According to TASK on r2SCAN geometries, 4H-SiC (P63mc) with a substitutional O concentration of 1.3×10²¹/cm³ (2.78% of Si lattice sites) (periodic array of neutral dopants, site beside 4 C (hexagonal), at the undoped r2SCAN lattice, site symmetry m, no spin-orbit coupling) (remark: not checked against measurements; another form is close in energy, and other methods may prefer it) has a shift on doping of the fourth-lowest level into which the valence band edge splits (minority spin) of 0.232 eV and a spectral weight of the fourth-lowest level into which the valence band edge splits (minority spin) of 34 %.

At the HSE06 on r2SCAN geometries level, Ge-doped cubic BN (F-43m) with 3.12% of the N sites substituted (2.7×10²¹ cm⁻³) (periodic array of neutral dopants, at the undoped r2SCAN lattice, site symmetry 3m, no spin-orbit coupling) (remark: not checked against measurements; another form is close in energy, and other methods may prefer it) shows a shift on doping of the fourth-lowest level into which the valence band edge splits (majority spin) of 1.843 eV and a spectral weight of the fourth-lowest level into which the valence band edge splits (majority spin) of 14 %.